Computed values

Q: What does HISS give for Al<sub>3</sub>B<sub>3</sub>Sb<sub>4</sub>As<sub>2</sub> (P3m1)?
A: The density of states within about 0.4 eV of the Fermi level is 0.022 states/eV per atom.

Task: estimate the DFT-r2SCAN result for Nb<sub>8</sub>Ni<sub>3</sub>Pt (C2/m).
Answer: density of states within about 0.4 eV of the Fermi level 0.808 states/eV per atom, shear modulus (Hill average) 67.24 GPa, Young's modulus (Hill average) 181.2 GPa, Poisson's ratio (Hill average) 0.347, longitudinal speed of sound in a polycrystal 5.424 km/s and transverse speed of sound in a polycrystal 2.625 km/s

Task: estimate the SCAN result for ordered RhAl<sub>1.5</sub>In<sub>1.5</sub> (Pmc2<sub>1</sub>).
Answer: density of states within about 0.4 eV of the Fermi level 0.341 states/eV per atom

Q: What does OFR2 give for PbHgTe<sub>2</sub> (C2/m) (C2/m ordered phase)?
A: The density of states within about 0.4 eV of the Fermi level is 0.315 states/eV per atom.